Calculated properties

CoNi$_2$ (001) surface (#71), 3.7 Å film by PBEsol+SOC -> work function 4.6 eV
MgSc$_2$SnO$_6$ (#164) by r²SCAN -> energy of formation -2.8 eV/atom
MoFeRh$_{14}$ (#123), neutral vacancy on the Rh sublattice (VRh) (site 1 of 5), 32-atom cell by PBEsol -> density of states within about 0.4 eV of the Fermi level 1.212 states/eV per atom, spin polarisation near the Fermi level 5.51 %, net spin moment of the cell 6.804 μB, largest spin moment on one atom 2.953 μB
In$_4$NAs$_3$ (#38), Ge-for-As substitution (GeAs) (site 1 of 2), 1 in 12 by HSE06 -> substitution energy 1.5 eV
Sc6PdSi2 (P-62m), (10-10) surface, 6.3 Å film by HSE06 -> calculated band gap 0.0 eV
Ba4SrAu2O8 (I4/mmm), neutral Sr interstitial, 30-atom cell, from the pure elements by PBEsol (remark: doubtful) -> defect formation energy 0.2 eV
Ti$_2$Ni$_2$CuAl$_5$ (#127) by PBEsol -> density of states within about 0.4 eV of the Fermi level 0.475 states/eV per atom, shear modulus (Hill average) 69.89 GPa, Young's modulus (Hill average) 178.9 GPa, elastic constant C11 197.5 GPa, elastic constant C12 111.5 GPa, elastic constant C13 95.43 GPa
WFe$_4$Zn (#216) by vdW-DF -> density of states within about 0.4 eV of the Fermi level 0.862 states/eV per atom, spin polarisation near the Fermi level -5.09 %, largest spin moment on one atom 1.779 μB